{"formula": "diamond cubic Si", "sg": "Fd-3m", "case": "Au on Si's site next to interstitial Cr, charge +1, spin 1, about C3v symmetry, nucleus: Si with 3 Si at 2.33 Å and 1 Au at 2.36 Å, 4.95 Å from the atom with the most spin", "xc": "DD-PBE0 on HSE06 geometries", "remark": "may be spin-contaminated; the isotropic part lacks core polarization", "Fermi-contact hyperfine coupling a for silicon-29 [MHz]": 7.88, "²⁹Si anisotropic hyperfine parameter b (with A∥ = a + 2b) [MHz]": 8.81}
{"formula": "4H-silicon carbide", "sg": "No. 186", "case": "silicon-on-carbon antisite next to magnesium substituting for silicon, 4H polytype, charge -1, spin 1/2, on the quasi-cubic site of C and the quasi-cubic site of Si, about C3v symmetry, nucleus: Si with 4 C at 1.90 to 1.91 Å, 3.26 Å from the atom with the most spin", "xc": "r²SCAN on HSE06 geometries", "remark": "the isotropic part lacks core polarization", "Fermi-contact hyperfine coupling a for silicon-29 [MHz]": -24.4, "²⁹Si anisotropic hyperfine parameter b (with A∥ = a + 2b) [MHz]": -0.17}